HISS run on Cd2SSe in I41/amd, +1.5% biaxial strain in the (001) plane finished: calculated smallest valence-to-conduction band gap at the same k-point = 1.772 eV, strain energy Es = 3.808 meV/atom, half-trace of the in-plane stress tensor (compression negative) = 1.829 GPa
DFT (r2SCAN) run on ordered Ba0.5Sr0.5NbO3 in Fm-3m, at p = 5 GPa finished: density of states N(E) averaged over approximately EF ± 0.2 eV = 0.236 states/eV per atom